{"formula": "CeRhGe", "sg": "Pnma, no. 62", "case": "(101) surface", "xc": "r²SCAN", "workfunction [eV]": 2.34}
{"formula": "L21 Au2ZrIn", "case": "(331) surface", "xc": "r²SCAN", "workfunction [eV]": 4.55}
{"formula": "ScBe3AlC3", "sg": "R3m, no. 160", "xc": "r²SCAN", "elastic shear modulus [GPa]": 168, "modulus of elasticity [GPa]": 387}
{"formula": "4H-SiC:Al ([Al] = 10^20.5 cm⁻³, growth temperature 2200 °C, anion share 0.8)", "xc": "VASP (PBEsol)", "common logarithm of the number of holes per cubic centimeter": 20.50, "acceptor energy level [eV]": 0.160, "base-10 logarithm of the equilibrium solubility in cm⁻³": 20.68, "chemical-potential supersaturation [eV]": -0.176}
{"formula": "SrAl2Se4", "sg": "Cccm, no. 66", "xc": "r²SCAN", "enthalpy of formation [eV/atom]": -1.48}
{"formula": "2.6 µm of 2H-AlGa3N4, doped to 1e16 cm⁻³", "xc": "GGA-PBEsol", "formation enthalpy from the binaries [meV/atom]": 4.1}
{"formula": "clinopyroxene NaInGe2O6", "xc": "r²SCAN", "enthalpy of formation [eV/atom]": -1.91}
{"formula": "NaTc3Rh3P4", "sg": "P-6m2", "xc": "GGA-PBEsol", "average volume per atom [A^3/atom]": 13.8}